Computed values

monoclinic HfO2 [No. 14], Ta_Hf-S_O associate, charge -1, spin 1, on the O site with 3 Hf at a mean 2.08 Å, about C1 symmetry, nucleus: O with 3 Hf at 2.13 to 2.18 Å and 1 Ta at 2.19 Å, 2.19 Å from the atom with the most spin by r²SCAN on HSE06 geometries (remark: in a test radical the isotropic part was over 25% off the all-electron value) => ¹⁷O A_iso -3.53 MHz, A_dip(¹⁷O) (A∥ = A_iso + 2A_dip) 2.13 MHz
monoclinic ZrO2, point defect Os_Zr, charge +2, spin 1, about C1 symmetry, nucleus: O with 1 Os at 2.09 Å, 3 Zr at 2.23 to 2.34 Å and 2 O at 2.38 to 2.39 Å, 2.09 Å from the atom with the most spin by DD-PBE0 on HSE06 geometries => ¹⁷O A_iso 0.83 MHz, A_dip(¹⁷O) (A∥ = A_iso + 2A_dip) 3.36 MHz, nuclear quadrupole coupling constant of ¹⁷O -6.39 MHz, Voronoi spin population of the atom 0.005 electrons
α-Al2O3, Zn_Al-C_Al associate, charge +3, spin 3/2, about C3 symmetry, nucleus: O with 4 Al at 1.83 to 2.04 Å, 2.72 Å from the atom with the most spin, mean of 3 alike by PBEsol on HSE06 geometries (remark: a state with opposed spins is lower; the ground state is unsure) => ¹⁷O A_iso -0.81 MHz, A_dip(¹⁷O) (A∥ = A_iso + 2A_dip) -2.48 MHz, nuclear quadrupole coupling constant of ¹⁷O 1.33 MHz, Voronoi spin population of the atom 0.050 electrons